Calculated properties

TiW7 (P4/mmm, #123), (201) surface
functional: DFT (r2SCAN)
γ_surf: 3.70 J m-2

ZnAl2S4 (Fd-3m), (100) surface
functional: DFT (r2SCAN)
remark: may be polar
γ_surf: 0.87 J m-2

Co2Ir3 (R-3m), (10-11) surface
functional: DFT (r2SCAN)
γ_surf: 2.48 J m-2

Na2Ba9Sn3O4 (Cmmm, #65), (010) surface
functional: r²SCAN+rVV10
γ_surf: 0.56 J m-2

Ti2Mo2Tc2Al (R-3m), (01-12) surface
functional: DFT (r2SCAN)
γ_surf: 2.56 J m-2

HfSn2O6 (Pmma, #51), (101) surface
functional: DFT (r2SCAN)
γ_surf: 1.49 J m-2

Ba2Ca3Si2N6 (C2/m, #12), (11-2) surface
functional: DFT (r2SCAN)
γ_surf: 0.80 J m-2

NiV3O6 (Ia-3, #206), (110) surface
functional: DFT (r2SCAN)
γ_surf: 1.20 J m-2

famatinite-type Cu3AsSe4, (112) surface
functional: DFT (r2SCAN)
γ_surf: 0.33 J m-2

GaV3O9 (C2/c, #15), (11-2) surface
functional: DFT (r2SCAN)
remark: perhaps lowered by a distortion
γ_surf: 0.80 J m-2

NaLiTlMgSbSe4 (R3m, #160), (01-12) surface
functional: DFT (r2SCAN)
γ_surf: 0.31 J m-2

ZrGe7O16 (C2, #5), (10-3) surface
functional: DFT (r2SCAN)
remark: perhaps lowered by a distortion
γ_surf: 1.12 J m-2

Na3Sc8Zr3S16 (R3m, #160), (10-14) surface
functional: DFT (r2SCAN)
γ_surf: 0.55 J m-2

K6Bi2O (C2/c, #15), (10-1) surface
functional: r²SCAN+rVV10
γ_surf: 0.28 J m-2

ScHf2Ge4VSe12 (C2), (11-1) surface
functional: r²SCAN+rVV10
γ_surf: 0.34 J m-2

Pb2PtSn3O12 (P2/c, #13), (010) surface
functional: r²SCAN+rVV10
γ_surf: 1.38 J m-2

LaPd2Sb2 (P4/nmm, #129), (112) surface
functional: DFT (r2SCAN)
γ_surf: 0.74 J m-2

Ti3Sb (Cmme, #67), (011) surface
functional: DFT (r2SCAN)
γ_surf: 1.39 J m-2

BaO (P63/mmc, #194), (10-11) surface
functional: DFT (r2SCAN)
γ_surf: 0.66 J m-2

BaY2S4 (Pnma, #62), (302) surface
functional: r²SCAN+rVV10
γ_surf: 0.94 J m-2

LiCrF6 (R-3, #148), (01-1) surface
functional: r²SCAN+U
γ_surf: 0.12 J m-2

Cs24Sn7As2Te23 (P1, #1), (011) surface
functional: DFT (r2SCAN)
remark: may be polar
γ_surf: 0.20 J m-2

Be8Ge8BiP15 (P1), (001) surface
functional: DFT (r2SCAN)
γ_surf: 0.86 J m-2

Ca2ThO3 (P63/mmc, #194), (10-11) surface
functional: DFT (r2SCAN)
γ_surf: 1.02 J m-2